Q: What does LDA give for CoPd₅ (space group R32) (-3% biaxial strain in the (0001) plane, other dimensions held)?
A: The N(E) within ~0.2 eV of EF is 1.304 states/eV per atom, the spin polarisation near the Fermi level is -52.47 % and the maximum local spin moment is 2.044 μ_B.

Q: What does PBEsol give for MoPt (space group Pmma) (+0.5% uniaxial strain along [100])?
A: The N(E) within ~0.2 eV of EF is 0.739 states/eV per atom, the mean Fermi speed is 3.741 10⁵ m/s, the E(ε) − E(0) is 0.589 meV/atom and the axial stress under uniaxial loading (tensile positive) is 2.541 GPa.

Task: estimate the PBEsol result for SrMoS₃ (space group Pm3̄m) (at 6 GPa).
Answer: N(E) within ~0.2 eV of EF 0.462 states/eV per atom

Q: What does r2SCAN give for HfTiSi₄ (space group F222) (-1.2% biaxial strain in the (001) plane)?
A: The N(E) within ~0.2 eV of EF is 0.320 states/eV per atom and the avg. in-plane stress (+ = tension) is -4.235 GPa.

Task: estimate the PBEsol+SOC result for TiNi₃SiGe (space group P6̄m2).
Answer: N(E) within ~0.2 eV of EF 0.723 states/eV per atom

Task: estimate the r2SCAN result for La₂Pd₂In (space group P4/mbm).
Answer: N(E) within ~0.2 eV of EF 0.529 states/eV per atom, polycrystalline shear modulus in the Voigt-Reuss-Hill approximation 28.21 GPa, Young's modulus E in the Hill approximation 75.21 GPa, elastic modulus C11 100.9 GPa, elastic modulus C12 59.38 GPa and elastic modulus C13 62.33 GPa

Task: estimate the PBEsol result for La₂TiAlSe₆ (space group Fm3̄m).
Answer: N(E) within ~0.2 eV of EF 0.577 states/eV per atom

Task: estimate the LDA result for CoRhAl (space group F4̄3m).
Answer: N(E) within ~0.2 eV of EF 0.931 states/eV per atom, mean Fermi speed 2.881 10⁵ m/s, spin polarisation near the Fermi level -60.82 % and maximum local spin moment 1.666 μ_B

Q: What does HSE06 give for Rh₅GaP (space group P4/mmm)?
A: The N(E) within ~0.2 eV of EF is 0.406 states/eV per atom, the polycrystalline shear modulus in the Voigt-Reuss-Hill approximation is 97.24 GPa, the Young's modulus E in the Hill approximation is 257.9 GPa, the elastic modulus C11 is 348.2 GPa, the elastic modulus C12 is 185.7 GPa and the elastic modulus C13 is 202.1 GPa.

Task: estimate the mBEEF result for C15 ScIr2 (space group Fd-3m) (on the lattice of UIr2).
Answer: N(E) within ~0.2 eV of EF 0.701 states/eV per atom

Q: What does mBEEF give for Li₂Pt₂Ga (space group Immm)?
A: The N(E) within ~0.2 eV of EF is 0.224 states/eV per atom.

Task: estimate the PBEsol result for TaMoNiAl (space group F4̄3m).
Answer: N(E) within ~0.2 eV of EF 0.499 states/eV per atom, mean Fermi speed 2.407 10⁵ m/s, polycrystalline shear modulus in the Voigt-Reuss-Hill approximation 71.85 GPa, Young's modulus E in the Hill approximation 192.4 GPa, elastic modulus C11 289.8 GPa and elastic modulus C12 153.9 GPa

Task: estimate the PBEsol result for Pt₅Ni₄Co (space group P4/mmm) (+3.6% shear strain between [110] and [001]).
Answer: N(E) within ~0.2 eV of EF 1.448 states/eV per atom, spin polarisation near the Fermi level -41.73 %, maximum local spin moment 1.864 μ_B, E(ε) − E(0) 7.261 meV/atom and σ_shear 4.951 GPa

Q: What does r2SCAN give for Ag₄Sn (space group C2/m) (+3.6% biaxial strain in the (100) plane, other dimensions held)?
A: The N(E) within ~0.2 eV of EF is 0.268 states/eV per atom, the E(ε) − E(0) is 25.37 meV/atom and the avg. in-plane stress (+ = tension) is 5.563 GPa.

Q: What does r2SCAN give for ZrPd₇Pt (space group Imm2)?
A: The N(E) within ~0.2 eV of EF is 0.862 states/eV per atom.

Q: What does GW (G0W0@PBEsol) give for Te (space group Pm3̄m)?
A: The N(E) within ~0.2 eV of EF is 0.548 states/eV per atom and the mean Fermi speed is 16.02 10⁵ m/s.

Task: estimate the PBEsol result for Ni₂Ag₂In₅Bi (space group P3m1) (-1.5% biaxial strain in the (0001) plane).
Answer: N(E) within ~0.2 eV of EF 0.468 states/eV per atom and avg. in-plane stress (+ = tension) -1.749 GPa

Q: What does HSE06 give for WOS (space group P4/nmm)?
A: The N(E) within ~0.2 eV of EF is 0.285 states/eV per atom.

Q: What does r2SCAN give for NbW₂CN₂ (space group Amm2) (-3% uniaxial strain along [100])?
A: The N(E) within ~0.2 eV of EF is 0.299 states/eV per atom, the E(ε) − E(0) is 24.37 meV/atom and the axial stress under uniaxial loading (tensile positive) is -24.63 GPa.

Task: estimate the HSE12 result for MnNiAl₂ (space group P4/mmm).
Answer: N(E) within ~0.2 eV of EF 0.214 states/eV per atom, spin polarisation near the Fermi level -12.54 % and maximum local spin moment 4.207 μ_B

Task: estimate the PBEsol result for Ir₄Co₅Ni (space group P6̄m2).
Answer: N(E) within ~0.2 eV of EF 1.099 states/eV per atom, spin polarisation near the Fermi level -23.05 % and maximum local spin moment 1.681 μ_B

Q: What does PBEsol give for Mn₂Sn (space group P6̄2m)?
A: The N(E) within ~0.2 eV of EF is 0.885 states/eV per atom, the spin polarisation near the Fermi level is -56.23 % and the maximum local spin moment is 3.152 μ_B.

Q: What does WC give for NiPtCuAl3 (space group Pmm2)?
A: The N(E) within ~0.2 eV of EF is 0.433 states/eV per atom.

Q: What does WC give for MgGe₂ (space group R3̄m)?
A: The N(E) within ~0.2 eV of EF is 0.268 states/eV per atom and the mean Fermi speed is 7.870 10⁵ m/s.

Task: estimate the r2SCAN result for Ni₂PdIn₄ (space group R3̄m).
Answer: N(E) within ~0.2 eV of EF 0.505 states/eV per atom, polycrystalline shear modulus in the Voigt-Reuss-Hill approximation 20.48 GPa, Young's modulus E in the Hill approximation 57.33 GPa, elastic modulus C11 108.2 GPa, elastic modulus C12 88.09 GPa and elastic modulus C13 88.19 GPa

Q: What does LDA+SOC give for NiAgPd₃Al (space group P6̄m2) (remark: doubtful)?
A: The N(E) within ~0.2 eV of EF is 0.480 states/eV per atom.

Task: estimate the r2SCAN result for Sc₂Ga₃ (space group Immm).
Answer: N(E) within ~0.2 eV of EF 0.660 states/eV per atom

Q: What does rev-vdW-DF2 give for VWAl (space group P3m1)?
A: The N(E) within ~0.2 eV of EF is 0.459 states/eV per atom and the mean Fermi speed is 3.848 10⁵ m/s.

Task: estimate the optPBE-vdW result for Cu₂NiAl₃ (space group P4/mmm) (on the lattice of Ru2NiAl3).
Answer: N(E) within ~0.2 eV of EF 0.226 states/eV per atom

Q: What does r2SCAN give for Mn2C (space group P63/mmc)?
A: The N(E) within ~0.2 eV of EF is 0.480 states/eV per atom, the polycrystalline shear modulus in the Voigt-Reuss-Hill approximation is 232.9 GPa, the Young's modulus E in the Hill approximation is 568.7 GPa, the elastic modulus C11 is 622.0 GPa, the elastic modulus C12 is 179.5 GPa and the elastic modulus C13 is 168.6 GPa.

Q: What does vdW-DF2 give for Ta₄Ir (space group I4/m)?
A: The N(E) within ~0.2 eV of EF is 0.640 states/eV per atom.

Q: What does r2SCAN give for YbPt5 (space group P6/mmm) (remark: doubtful: two programs disagree under PBEsol)?
A: The N(E) within ~0.2 eV of EF is 0.555 states/eV per atom.